DFT results

According to r²SCAN ΔSCF on r²SCAN+rVV10 geometries, a surface Si atom (bonded to F and 3 Si, and to N of the adsorbate; 1.3 Å below the adsorbate-free surface's top heavy atom) beside intact adsorbed HNMe2 on Si(100)-(2×1), with one F on each dimer atom (coverage 0.85 per nm²) has a Si 2p3/2 binding energy (referenced to the vacuum level of the adsorbate-free surface, calibrated to one measured line) of 106.89 eV, a Si 2p3/2 core-level shift with respect to the substrate line of 1.35 eV, an initial-state Si 2p3/2 chemical shift referenced to the substrate signal of 0.97 eV and a Si 2p3/2 XPS shift due to final-state effects, measured from the substrate's own peak of 0.38 eV.
At the RPBE ΔSCF on r²SCAN+rVV10 geometries level, a surface Si atom (bonded to 3 Co and 2 Si, and to N of the adsorbate; level with the adsorbate-free surface's top heavy atom; one of 2 alike) beside intact adsorbed SiH(NMe2)3 on Si-terminated bare CoSi$_{2}$(111) surface (outermost trilayer Si-Co-Si) (surface concentration Γ = 0.91 nm⁻²) (remark: its lab check passed, but had no case like this; at best metastable, as a reacted form is lower) shows an E$_{B}$(Si 2p3/2) (E$_{F}$ = 0, calibrated to one experimental line) of 99.48 eV and a Si 2p3/2 core-level shift with respect to the substrate line of -0.01 eV.
At the r²SCAN ΔSCF on r²SCAN+rVV10 geometries level, a Si atom (in a molecule with no bond to the surface; bonded to 2 N and 2 C) of intact adsorbed SiMe2(NMe2)2 on amorphous SiO$_{2}$ bearing 4.1 OH groups per square nanometer (surface concentration Γ = 0.69 nm⁻²) (remark: its lab check passed, but had no case like this; one small patch, and a learned potential made the glass; the surface is metastable, as it has a lower form) shows a Si 2p3/2 binding energy (referenced to the vacuum level of the adsorbate-free surface, calibrated to one measured line) of 106.87 eV, a Si 2p3/2 core-level shift with respect to the substrate line of -1.99 eV, an initial-state Si 2p3/2 chemical shift referenced to the substrate signal of -1.63 eV and a Si 2p3/2 XPS shift due to final-state effects, measured from the substrate's own peak of -0.36 eV.
At the PBEsol ΔSCF on r²SCAN+rVV10 geometries level, bare NiSi(010), in the setting Pnma, whose b is the shortest axis (remark: its lab check passed, but had no case like this; the thin slab distorts; the surface is metastable, as it has a lower form) shows a Si 2p3/2 XPS peak position in the bulk (interior line, binding energy from the Fermi level, calibrated to one measured peak) of 99.77 eV.
At the r²SCAN ΔSCF on r²SCAN+rVV10 geometries level, a surface Si atom (bonded to 3 N, and to Si of the adsorbate; 1.4 Å below the adsorbate-free surface's top heavy atom) beside reacted SiF2 (turned into F2H2NSi (with NH2 from the slab, on Si)) on Si$_{3}$N$_{4}$(0001) (β phase, NH$_{2}$: 6.0 nm⁻², NH: 6.0 nm⁻²) (surface concentration Γ = 0.67 nm⁻²) (remark: its lab check passed, but had no case like this; other products may be lower) shows a Si 2p3/2 binding energy (referenced to the vacuum level of the adsorbate-free surface, calibrated to one measured line) of 104.41 eV, a Si 2p3/2 core-level shift with respect to the substrate line of -0.26 eV, an initial-state Si 2p3/2 chemical shift referenced to the substrate signal of -0.21 eV and a Si 2p3/2 XPS shift due to final-state effects, measured from the substrate's own peak of -0.05 eV.